formula & symmetry & system & functional & remark & E$_{vac}$ − E$_F$ [eV] \\
\hline
PtSeTe (010) surface & C2/m, No. 12 & film thickness 4.0 Å & mBEEF & - & 4.5 \\
Ti$_2$VSi$_3$ (010) surface & Amm2, No. 38 & film thickness 9.3 Å & HSE & - & 4.4 \\
Ti$_2$Si (100) surface & I4/mcm, No. 140 & film thickness 12.2 Å & r²SCAN & - & 2.9 \\
Zr5AgIn4 & P4/mmm & (110) surface, 8.8 Å film & GGA-PBEsol & - & 3.9 \\
Mg$_3$La$_3$Pd$_2$In (10$\bar{1}$0) surface & P$\bar{6}$2m, No. 189 & film thickness 13.0 Å & r²SCAN & - & 2.8 \\
Li$_4$SrBi$_2$ (10$\bar{1}$0) surface & R$\bar{3}$m, No. 166 & film thickness 4.1 Å & rev-vdW-DF2 & doubtful & 2.9 \\
Y$_4$IrAg$_3$ (110) surface & P4/mmm, No. 123 & film thickness 7.4 Å & vdW-DF-C09 & - & 2.9 \\
In$_2$Sn (110) surface & C2/m, No. 12 & film thickness 8.4 Å & r²SCAN & - & 4.1 \\
B2 ScZn (110) surface & - & film thickness 9.3 Å & HSE & - & 3.9 \\
LaRuGe$_3$ (100) surface & I4mm, No. 107 & film thickness 4.4 Å & BLYP & - & 3.8 \\
Sc$_2$SnO$_2$ (100) surface & I4/mmm, No. 139 & film thickness 7.1 Å & DFT-LDA & - & 3.4 \\
CrOCl & - & N at the O position (N$_{O}$) in a sheet, 25% N substitution & GGA-PBEsol & doubtful & 6.0 \\
Sc$_2$ZnAl$_2$ (100) surface & P4/mbm, No. 127 & film thickness 9.8 Å & r²SCAN & - & 3.5 \\
CaNi$_2$Ga$_2$ & - & (100)-oriented film, roughly 8 Å in thickness, outermost Ca sites occupied by Sr & vdW-DF3-opt2 & - & 3.8 \\
Ir$_3$Co$_4$ (11$\bar{2}$0) surface & R3m, No. 160 & film thickness 6.6 Å & BEEF-vdW & - & 4.8 \\
U$_2$N$_2$Te (101) surface & I4/mmm, No. 139 & film thickness 11.0 Å & BLYP & - & 2.0 \\
Pb$_3$SnS$_4$ (010) surface & C2/m, No. 12 & film thickness 10.4 Å & SCAN+rVV10 & - & 4.3 \\
TiRuFeGe (110) surface & F$\bar{4}$3m, No. 216 & film thickness 10.4 Å & DFT-LDA & - & 4.7 \\
ordered ZnW$_{0.5}$Mo$_{0.5}$N$_2$ (11$\bar{2}$0) surface & P$\bar{6}$m2, No. 187 & film thickness 5.8 Å & r2SCAN+SOC & - & 4.0 \\
CeRuSn (001) surface & C2/m, No. 12 & film thickness 4.8 Å & GGA-PBEsol & - & 3.8 \\
ordered PtS$_{0.5}$Se$_{1.5}$ & - & P at the Se position (P$_{Se}$) (site 2 of 2) in a sheet, site fraction 1/12 & r2SCAN+SOC & doubtful & 5.5 \\
Mo$_3$IrPt$_2$ (100) surface & P2/m, No. 10 & film thickness 14.6 Å & HSE & - & 5.1 \\
HfNiSi$_2$ (100) surface & P4/nmm, No. 129 & film thickness 14.6 Å & GGA-PBEsol & - & 4.4 \\
BaAuIn$_2$Si (100) surface & I4mm, No. 107 & film thickness 9.2 Å & GGA-PBEsol & - & 3.7 \\
PtBiSe (001) surface & P2$_1$3, No. 198 & film thickness 9.7 Å & r²SCAN & - & 4.5 \\
LaZr2Sn & Cmcm & (001) surface, 8.8 Å film & DFT-LDA & - & 3.5 \\
Ca$_2$AgIn & - & (100)-oriented film, slab thickness ca. 10 Å, Miller indices {110} in the underlying cubic lattice, La substitution at the outermost Ca positions & r²SCAN & - & 2.9 \\
PtTa$_2$Se$_6$ & - & W at the Ta position (W$_{Ta}$) in a sheet, site fraction 1/6 & r2SCAN+SOC & doubtful & 5.0 \\
Hf$_2$IrCo$_2$ & - & (100)-oriented film, around 10 Å in thickness, indices relative to the ordered structure's axes, outermost Co exchanged for Ni & HSE & - & 3.6 \\
MnNi$_5$ (10$\bar{1}$0) surface & P$\bar{6}$2m, No. 189 & film thickness 11.1 Å & optB88-vdW & - & 4.2 \\
Mg2FeGa3 & P63/mmc & (10-10) surface, 4.5 Å film & HSE & doubtful & 4.0 \\
LaY$_4$Al$_2$ & - & (11$\bar{2}$0)-oriented film, around 8 Å in thickness, indices relative to the ordered structure's axes, outermost Al exchanged for Cd & HSE & - & 3.3 \\